DFT results

Q: What does PET-OMAD-S (machine-learned potential) give for Al3P2As in P3m1 (under uniaxial strain of +1.5% in the [1-100] direction)?
A: The orientation-averaged phonon thermal conductivity at 300 K is 42.88 W/m-K, the phonon thermal conductivity κ_ph in the plane normal to c at 300 K is 49.38 W/m-K, the lattice contribution to the c-axis thermal conductivity at 300 K is 29.86 W/m-K and the isotopically pure lattice thermal conductivity κ_pure at 300 K, averaged over x, y and z is 42.88 W/m-K.

Q: What does DFT-r2SCAN give for ordered Cd0.5Zn0.5Se0.25Te0.75 in R3m?
A: The reciprocal of the direction-averaged inverse hole effective mass is 0.273 m0.

Task: estimate the DFT-r2SCAN result for Sr3La2O6 in I4/mmm.
Answer: CBM effective mass 0.42 m0

Task: estimate the DFT-HSE06 result for Y2IrSi in Amm2 (+2% uniaxial strain along [001]) (remark: without LO-TO splitting).
Answer: maximum zone-center phonon frequency (no LO-TO splitting) 335 1/cm

Q: What does DFT-PBEsol give for BaBe2PAs in I4mm?
A: The lowest Γ-point phonon frequency excluding acoustic modes (imaginary reported as negative) is 90.04 1/cm.

Task: estimate the DFT-r2SCAN result for PbSn5Se6 in C2/m ([001]–[010] shear strain: +2.4%).
Answer: lowest Γ-point phonon frequency excluding acoustic modes (imaginary reported as negative) -55.49 1/cm

Task: estimate the PET-MAD-S 1.6 (machine-learned potential) result for HfNb2VC4 in I4/mmm.
Answer: elastic modulus C44 132.6 GPa, ν (Hill average) 0.230, longitudinal acoustic velocity (polycrystalline average) 7.445 km/s, isotropic aggregate V_S 4.410 km/s and Debye characteristic temperature from elastic data 654.0 K

Q: What does DFT-PBEsol give for ZrIr2Co in C2/m?
A: The mean atomic volume is 14.4 A^3/atom.

Task: estimate the PET-OMat-S (machine-learned potential) result for HgInGaTe4 in I-4.
Answer: bulk modulus B 23 GPa

Task: estimate the DFT-PBEsol result for Cs2SnBrCl3I2 in Fmm2.
Answer: E_form -1.40 eV per atom

Task: estimate the r2SCAN+D3(BJ) result for chalcopyrite CGSe (under biaxial strain of +1.5% in the (110) plane).
Answer: computed E_g (direct) 0.562 eV
Experiment gives unstrained CuGaSe2 (I-42d) a band gap of 1.68 eV (bulk).

Q: What does DFT-HSE06 give for ZrAl3-type Pd3In in I4/mmm (under uniaxial strain of +1% in the [001] direction)?
A: The density of states within about 0.2 eV of the Fermi energy is 0.139 states/eV per atom, the E_strain is 0.413 meV/atom and the uniaxial normal stress (compression negative) is 0.766 GPa.